According to ωB97M-V/C-PCM//B3LYP-D4, the HF2⁻ + NH4⁺ cleavage of SiH3-H at its Si-H bond in water (3 further explicit waters, etchant at 1 mol/L, its parts already together, associative path) (remark: this method missed its lab check) has a Gibbs energy of the reactant complex relative to the separated reactants (25 °C) of 28.6 kJ/mol, a Gibbs energy of the first transition state relative to the separated reactants (Si-F forms and 2 H transfers, 25 °C) of 76.2 kJ/mol, a Gibbs energy of the intermediate relative to the separated reactants (adduct, 25 °C) of 66.9 kJ/mol, a Gibbs energy of the second transition state relative to the separated reactants (Si-H breaks and H transfer, 25 °C) of 72.8 kJ/mol and a Gibbs energy of the product complex relative to the separated reactants (25 °C) of -57.9 kJ/mol.
At the PBE0-D3(BJ)/SMD//B3LYP-D4 level, the reaction of H2F3⁻ with the cyclic Si(OH)2O(SiH2O) cluster in water (strained SiO2 model, breaking the Si–O bond of Si(OH)2-O) (3 further explicit waters, etchant at 1 mol/L, associative path) (remark: this method missed its lab check) shows a Gibbs energy of the reactant complex relative to the separated reactants (25 °C) of 0.3 kJ/mol, a Gibbs energy of the first transition state relative to the separated reactants (Si-F forms, 25 °C) of 24.8 kJ/mol, a Gibbs energy of the intermediate relative to the separated reactants (adduct, 25 °C) of -26.6 kJ/mol and a Gibbs energy of the product complex relative to the separated reactants (25 °C) of -109.0 kJ/mol.
According to PBE0-D3(BJ)/SMD//B3LYP-D4, the aqueous cleavage of the Nb-O bond of NbO(OH)2-ONbO(OH)2 (a cluster model of Nb2O5) by acid hydrolysis with H3O⁺ (3 further explicit waters, etchant at 1 mol/L, hydrolysis) (remark: this method missed its lab check; includes the metal's uptake of water; the metal may hold too few waters; forms with a further bridge, which can be much lower, were left out) has a Gibbs energy of the reactant complex relative to the separated reactants (25 °C) of -1.5 kJ/mol, a Gibbs energy of the transition state relative to the separated reactants (Nb-O breaks, 25 °C) of 23.5 kJ/mol and a Gibbs energy of the product complex relative to the separated reactants (25 °C) of 13.2 kJ/mol.
According to r2SCAN-D4/SMD//B3LYP-D4, Ge-Ge bond cleavage in Ge(GeH3)(OH)2-GeH3 (a cluster model of germanium) by HF2⁻ in aqueous solution (3 further explicit waters, etchant at 1 mol/L, associative path) (remark: this method missed its lab check) has a Gibbs energy of the reactant complex relative to the separated reactants (25 °C) of 10.2 kJ/mol, a Gibbs energy of the first intermediate relative to the separated reactants (adduct, 25 °C) of 30.4 kJ/mol, a Gibbs energy of the second transition state relative to the separated reactants (Ge-Ge breaks, 25 °C) of 102.3 kJ/mol, a Gibbs energy of the second intermediate relative to the separated reactants (with the bond broken and a new group on the center, 25 °C) of 94.8 kJ/mol and a Gibbs energy of the third transition state relative to the separated reactants (H transfer, 25 °C) of 92.6 kJ/mol.
According to r2SCAN-D4/SMD//B3LYP-D4, the aqueous cleavage of the Ge-Ge bond of Ge(OH)3-GeH3 (a cluster model of germanium) by acid hydrolysis with H3O⁺ (3 further explicit waters, etchant at 1 mol/L, associative path) (remark: this method missed its lab check; probably too high, as the hydronium must stay beside the bond) has a Gibbs energy of the reactant complex relative to the separated reactants (25 °C) of 14.5 kJ/mol, a Gibbs energy of the first transition state relative to the separated reactants (Ge-O forms and H transfer, 25 °C) of 38.2 kJ/mol, a Gibbs energy of the first intermediate relative to the separated reactants (adduct, 25 °C) of 40.1 kJ/mol, a Gibbs energy of the second transition state relative to the separated reactants (Ge-Ge breaks and 2 H transfers, 25 °C) of 195.0 kJ/mol, a Gibbs energy of the second intermediate relative to the separated reactants (with the bond broken and a new group on the center, 25 °C) of 190.4 kJ/mol and a Gibbs energy of the product complex relative to the separated reactants (25 °C) of 37.8 kJ/mol.
According to ωB97M-V/SMD//B3LYP-D4, the aqueous oxidation of the Si-Si bond of SiF3-SiH2BH3⁻ (a cluster model of boron-doped silicon) by HO2⁻ (3 further explicit waters, etchant at 1 mol/L, multistep oxidation) (remark: this method missed its lab check; continuum solvation is poor at so high a charge) has a Gibbs energy of the reactant complex relative to the separated reactants (25 °C) of 23.1 kJ/mol, a Gibbs energy of the intermediate relative to the separated reactants (adduct, 25 °C) of -16.0 kJ/mol, a Gibbs energy of the second transition state relative to the separated reactants (Si-O forms, Si-Si breaks, O-O breaks and H transfer, 25 °C) of 24.7 kJ/mol and a Gibbs energy of the product complex relative to the separated reactants (25 °C) of -574.9 kJ/mol.
At the ωB97M-V/SMD//B3LYP-D4 level, the reaction of the OH⁻ anion with Zr(OH)3–OZr(OH)3 (model compound for ZrO2) that cleaves the Zr–O linkage in water (2 further explicit waters, etchant at 1 mol/L, hydrolysis) (remark: this method missed its lab check; includes the metal's uptake of water; the metal may hold too few waters; forms with a further bridge, which can be much lower, were left out) shows a Gibbs energy of the reactant complex relative to the separated reactants (25 °C) of -99.9 kJ/mol, a Gibbs energy of the transition state relative to the separated reactants (Zr-O breaks, 25 °C) of -52.3 kJ/mol and a Gibbs energy of the product complex relative to the separated reactants (25 °C) of -62.8 kJ/mol.
According to ωB97M-V/C-PCM//B3LYP-D4, the aqueous cleavage of the Si-Si bond of SiH2(NH2)-SiH3 (a cluster model of silicon-rich nitride) by water (3 further explicit waters, in pure water, associative path) (remark: this method missed its lab check) has a Gibbs energy of the reactant complex relative to the separated reactants (25 °C) of 20.3 kJ/mol, a Gibbs energy of the first transition state relative to the separated reactants (Si-O forms and 4 H transfers, 25 °C) of 77.1 kJ/mol, a Gibbs energy of the first intermediate relative to the separated reactants (adduct, 25 °C) of -6.4 kJ/mol, a Gibbs energy of the second transition state relative to the separated reactants (Si-Si breaks, 25 °C) of 60.5 kJ/mol, a Gibbs energy of the second intermediate relative to the separated reactants (with the bond broken and a new group on the center, 25 °C) of 52.7 kJ/mol and a Gibbs energy of the product complex relative to the separated reactants (25 °C) of -108.7 kJ/mol.